Calculated properties

Formula; Symmetry; Theory; Result
triclinic C6H12AgN2O8; P-1; r²SCAN+D3(BJ); density of states within about 0.4 eV of the Fermi energy 0.097 states/eV per atom
hexagonal AgHgAl2O4; P-6m2; MACE-MPA-0 (machine-learned potential); "elastic stiffness coefficient c44 14.31 GPa; ν_H 0.325"
rhombohedral MgMn2SnO6; R3; DFT-r2SCAN; E_f -2.20 eV/atom
RhCo6; C2/m; TM; total magnetic moment per atom 1.62 μB per atom